Calculated properties

HSE06 predicts that the F-Al pair (Fᵢ–Al_Hf) in monoclinic HfO₂ (remark: Al_Hf–F_i can rearrange into a lower defect; shallow levels aren't counted) has a most negative thermodynamically stable charge state of -2 e.
HSE06 gives interstitial F next to interstitial F in monoclinic ZrO2 (space group P21/c) (remark: shallow levels aren't counted) a most negative thermodynamically stable charge state of -2 e.
HSE06 gives N on O's site next to S on O's site in α-quartz SiO2 (space group P3221) (remark: shallow levels aren't counted) a most negative thermodynamically stable charge state of -1 e.
HSE06 gives the Cu-La pair (Cuᵢ–La_Al) in α-Al₂O₃ (space group R-3c) (remark: the host may rearrange around La_Al–Cu_i(-1); shallow levels aren't counted) a most negative thermodynamically stable charge state of -1 e.